Q: What does r2SCAN give for Y on Ta's site in amorphous Ta4N (mean over sites) (remark: not checked against measurements; a learned potential made the glass; only 2 sites gave a value; sites were chosen for an easy hop of the host's atom)?
A: The binding energy to a neighboring Ta vacancy (positive = attractive) is 0.93 eV.

Task: estimate the rev-vdW-DF2//r²SCAN+rVV10 result for the etch step *AsH + HF(g) → F (on 1 In) + *AsH-H (HF splitting its H-F bond; once the site has reacted with 1 HF) on clean InAs(110) surface (computational cell spanning 1.57 nm² in the surface plane) (remark: not checked against measurements; other bonds change too).
Answer: ΔE of the same dissociation, separated reactants to lowest-energy product found, bonding not necessarily as in the equation -0.55 eV

Task: estimate the HSE06 result for a regular Si-Si bond near the interface of SiO2 on Si(001) under 1.5% biaxial compression (Δz = 1.5 Å into Si from interface 1, bonded to 1 O, 3 Si) (remark: one site in one model).
Answer: shortest distance across the site, Si-Si (charge state +2) 3.05 Å

Q: What does r²SCAN+rVV10 give for Al,Ti-codoped m-Hf0.5Zr0.5O2 (P21/c), 6.25% Al and 3.12% Ti per cation site, compensating V_O on 1.56% of O sites (cell and ions relaxed to zero stress, single Zr15Hf14Al2TiO63 SQS cell)?
A: The effective coordination number (ECN) of Ti is 5.0, the mean bond length of titanium atoms is 1.950 Å, the effective coordination number (ECN) of O is 3.3 and the mean bond length of oxygen atoms is 2.103 Å.

Q: What does optB88-vdW//rev-vdW-DF2 give for the reaction Si3H8* + I* → SiH3SiH2SiH2* + HI* on Si-terminated NbSi2(10-12) precovered with 5.2 I per nm² (1.53 nm² cell) (remark: not checked against measurements; an adsorbed state may be short-lived; the layer rearranges into a higher form than its reference, and a lower one may exist)?
A: The reaction energy with each species adsorbed separately is 0.60 eV.

Q: What does transition-state theory with Eckart tunneling on ωB97M-V//ωB97X-D3(BJ) give for the gas-phase proton-transfer reaction GeClI3 + HI → GeI4 + HCl (remark: this method missed its lab check on rates)?
A: The log10 of the ratio of reaction rate to collision rate at 100 °C in the high-pressure limit is -24.8, the log10 of the ratio of reaction rate to collision rate at 200 °C in the high-pressure limit is -20.4, the log10 of the ratio of reaction rate to collision rate at 300 °C in the high-pressure limit is -17.6 and the log10 of the ratio of reaction rate to collision rate at 400 °C in the high-pressure limit is -15.5.

Q: What does r²SCAN+rVV10 give for the band of the Hf-O stretch of OH bonded to Hf and Zn (one mode per cell) at the reacting site after the step Hf-O-H* + ZnEt2 → Hf-O-ZnEt* + C2H6 (earlier: HfCl4 binds at O-H and loses Cl as HCl, then H2O replaces the grafted group's Cl with OH, releasing HCl (three times)) on alpha-cristobalite SiO2 (101) surface carrying 4.9 × 10¹⁴ single silanols/cm² (cell covering 1.6 square nanometres) (remark: the product may have lower forms)?
A: The d_avg of the bonds involved in the stretching mode is 2.006 Å, the bond-parallel Cartesian force constant k_∥ between the two bonded atoms is 15.9 eV/Å² and the participation of the named motion in the band is 59 %.

Task: estimate the ωB97X-D3(BJ) result for the bimolecular gas-phase exchange AlF3 + SiH(CH3)3 → AlHF2 + SiF(CH3)3.
Answer: 298 K reaction entropy at 1 bar 8.1 J/(mol K) and ΔZPE of reaction -4.0 kJ/mol

Task: estimate the r2SCAN result for a vacant O site near the interface of orthorhombic-phase HfO2(100) on amorphous SiO2 (in orthorhombic HfO2, 0.3 Å from interface 2, at a mixed 2Hf/1Si coordinated site) (remark: one site in one model; a nearby site is lower; a lower state of another sort isn't counted; the same calculation in HSE06 missed its lab check).
Answer: Hubbard U of the defect level, U_eff, with q = 0 as the middle charge state 2.54 eV

Q: What does rev-vdW-DF2 give for the surface step H2* → 2 H* over Al-terminated RuAl(100) carrying 14.9 Al per nm² (1.07 nm² of surface per periodic cell) (remark: the layer is metastable)?
A: The TS bond distance of the cleaving H–H bond is 1.22 Å, the ν‡ (magnitude of the imaginary frequency, fixed slab) is 1144 cm^-1, the q_Bader(ads) at the TS is -0.89 e and the zero-point energy correction to the forward activation energy is -0.06 eV.

Q: What does r²SCAN-D4//ωB97X-D3(BJ) give for gaseous MnCp(CO)(NCMe) (name: (acetonitrile)(carbonyl)(cyclopentadienyl)manganese) (remark: not checked against measurements; a ground state's spin is unsure; this method's vertical and adiabatic electronic energies are in an impossible order, so at least one is poor)?
A: The IE_v is 6.05 eV and the adiabatic ionisation potential (AIP) is 6.08 eV.

Q: What does LAK on r²SCAN geometries give for an In atom (bonded to 5 O and 1 H; to 6 O without the defect; 2.07 Å from the defect) at an O vacancy holding one H (charge -1; as H on metal; the missing O was bonded to 3 In and 1 Ga; nearest metals In at 1.9 Å, Ga at 2.1 Å, In at 2.1 Å, In at 2.6 Å and In at 3.3 Å) in amorphous In-Ga-O with In:Ga = 2:1 (remark: such values missed their lab check, which had only other elements; a learned potential made the glass; the structure isn't a minimum in HSE06; it may ionize in a larger cell; metals trap two of the electrons, and in HSE06 such forms are almost never as stable as charge +1)?
A: The C_Q (e²qQ/h) of ¹¹⁵In is -202 MHz.

Task: estimate the r2SCAN result for Zr on Sc's site in cubic Sc2O3 (space group Ia-3) (charge -1, on the Sc site with 6 O at 2.08 to 2.16 Å) (remark: such values missed their lab check).
Answer: ΔE_B(O 1s) w.r.t. perfect bulk (initial-state approx., 1 atom, 4.1 Å from defect center) -0.37 eV, ΔE_B(O 1s) w.r.t. perfect bulk (initial-state approx., 1 atom, 4.6 Å from defect center) -0.28 eV and ΔE_B(O 1s) w.r.t. perfect bulk (initial-state approx., 1 atom, 5.1 Å from defect center) -0.39 eV

Task: estimate the rev-vdW-DF2 result for the splitting of adsorbed SiClI3 into adsorbed SiClI2 and one iodine adatom on the silicon-terminated (210) face of HfSi (axis lengths b < c < a) (remark: not checked against measurements; an adsorbate has partly split; a pose with a barely broken bond is lower).
Answer: reaction energy with each species adsorbed separately -0.59 eV

Task: estimate the ωB97M-V//ωB97X-D3(BJ) result for the gas-phase abstraction Ru(cod)(CO)3 + NH2 → Ru(cyclo[CH2CH2CHCHCH2CHCHCH])(CO)3 + NH3 (cod: 1,5-cyclooctadiene) (remark: this method missed its lab check on activation energies).
Answer: activation enthalpy at 298 K relative to the separated reactants on the doublet surface 13.4 kJ/mol

Q: What does HSE06 give for the B(C)-S(C) complex in C (space group Fd-3m, cubic) (charge 0, spin 1/2, about Cs symmetry, nucleus: C with 3 C at 1.50 to 1.55 Å and 1 S at 1.70 Å, 1.7 Å from the atom with the most spin, mean of 2 alike)?
A: The principal ¹³C hyperfine coupling constant of smallest magnitude is 99.2 MHz, the principal ¹³C hyperfine coupling constant of intermediate magnitude is 101 MHz, the largest-magnitude principal component of the carbon-13 HFC tensor is 131 MHz and the core-polarization correction to the ¹³C Fermi-contact hyperfine coupling is -8.66 MHz.